The pair formed by an off-center F_Ir substitutional defect and an interstitial C atom in iridium [Fm-3m, #225] (108-site supercell, C–F distance 3.89 Å, no shared host neighbors, C coordinated by 6 Ir and F by 3 Ir) was studied in r²SCAN (remark: not checked against measurements; may include binding to the vacancy beside F; the interaction reaches far, so further shells and periodic images may matter), where its binding energy Eb (positive values indicate an attractive interaction) equals 0.443 eV.

Within r²SCAN on HSE06 geometries, C on O's site next to a vacancy of O in HfO2 [Pca21] (charge +1, spin 1/2, on the O site with 4 Hf at a mean 2.18 Å and the O site with 4 Hf at a mean 2.18 Å, about C1 symmetry, nucleus: Hf with 6 O at 2.06 to 2.34 Å and 1 C at 2.44 Å, 2.44 Å from the atom with the most spin) (remark: this charge is never the stable one; the electron may be partly the host's own) is found to have a spin-up minus spin-down electron count in the atom's Voronoi cell of 0.038 electrons.

Within RPBE ΔSCF on r²SCAN+rVV10 geometries, a surface Pd atom (bonded to 9 Pd, and to Ti of the adsorbate; 0.1 Å above the adsorbate-free surface's top heavy atom) beside the adsorbed product of the step Ti(NMe2)4 → Ti(NMe2)3* + NMe2* on clean Pd(111) (at a coverage of 0.95/nm²) (remark: its lab check passed, but had no case like this; the product may have lower forms) is found to have a Pd 3d5/2 core-level binding energy relative to EF (calibrated against one experimental peak) of 335.66 eV and a Pd 3d5/2 chemical shift referenced to the substrate's own Pd 3d5/2 line of 0.58 eV.

Within a collision-limit estimate on r²SCAN-D4//PBE0-D3(BJ), the gas-phase reaction AlH2Me → AlHMe + H (remark: not checked against measurements) is found to have a log10 of an upper bound on the high-pressure rate constant in s⁻¹ at 200 °C of -20.7, a log10 of an upper bound on the high-pressure rate constant in s⁻¹ at 300 °C of -14.2 and a log10 of an upper bound on the high-pressure rate constant in s⁻¹ at 400 °C of -9.6.

Within HSE, a boron dopant on an aluminum site paired with a boron dopant on an aluminum site in w-aluminium nitride (charge +1, spin 1/2, about C1 symmetry, nucleus: B with 4 N at 1.60 to 1.66 Å, part of the defect, 1.6 Å from the atom with the most spin) is found to have a boron-11 quadrupole coupling constant (QCC) of -0.25 MHz, an asymmetry parameter of the electric-field-gradient (EFG) tensor of 0.89, a spin-up minus spin-down electron count in the atom's Voronoi cell of -0.012 electrons, a local s-channel spin population (PAW-sphere projection) of -0.005 electrons and a site-projected net spin of p character (PAW sphere) of -0.015 electrons.

Within r²SCAN with semicore states, an O atom (bonded to 1 Ga and 2 Zn at 1.82 to 1.98 Å) in amorphous Ga-Zn oxide (Ga:Zn = 1:2) (defect-free, quenched sample 7) (remark: such values missed their lab check; a learned potential made the glass; the sign means little, as η is near 1) is found to have a ¹⁷O C_Q of 4.87 MHz.

AlH3(N(CH3)3) adsorbed on Al-terminated Al3Ta(110) precovered with 7.2 Cl per nm² (in-plane cell area 1.4 nm²) was studied in rev-vdW-DF2 (remark: this method missed its lab check on clean surfaces; the surface itself rearranges; an adsorbed state may be short-lived; the layer has a lower arrangement that the search missed; may include a further rebuilding of the surface), where its adsorbate binding energy (negative = attractive) equals -1.60 eV.

Within r²SCAN ΔSCF, the nearest metal to an H on metal at an O vacancy holding one H (charge -1; with two electrons trapped on metals) in amorphous In-Zn oxide (In:Zn = 1:5) (remark: not checked against measurements; a learned potential made the glass; without the cell's charged background, about 0.2 eV higher per unit of positive charge; most sites may ionize in a larger cell; some sites include a lasting rearrangement of the glass; most sites are probably less stable than at charge +1) is found to have a mean shift in Zn 2p core-electron binding energy (ΔCEBE) across 16 sites where the atom is zinc, measured from that element's average in the defect-free film of 0.19 eV, a lowest Zn 2p binding energy shift among 16 Zn sites with respect to the Zn average in the defect-free film of -0.29 eV and a Zn 2p core-level binding energy shift relative to the Zn average in the defect-free film (maximum over 16 sites where the atom is Zn) of 0.65 eV.